Calculated properties

We ran PBEsol on As2BaCdSr (Cmc2_1) (-2% biaxial strain in the (001) plane) and found that its computed band gap E_g is 0.55 eV.